Simulation summary

1. single Cu adatom on Cu(100) with 25% of the surface-layer atoms replaced by Al: r2SCAN+rVV10 (remark: the added element's arrangement is assumed) nearest-neighbour distance to Cu at the preferred adsorption site 2.39 Å, height above the topmost atom of the clean surface at the most stable adsorption site 1.52 Å, Bader partial charge at the energetically preferred site -0.33 e, adatom local spin magnetic moment, magnitude, by Hirshfeld analysis at the energetically most favourable site 0.00 μ_B
2. one molybdenum adatom on a 1×1 commensurate copper overlayer two atomic layers thick on Co(0001): RPBE (remark: the added element's arrangement is assumed) nearest-neighbour distance to Cu at the preferred adsorption site 2.56 Å, height above the topmost atom of the clean surface at the most stable adsorption site 2.06 Å, Bader partial charge at the energetically preferred site 0.39 e, adatom local spin magnetic moment, magnitude, by Hirshfeld analysis at the energetically most favourable site 3.96 μ_B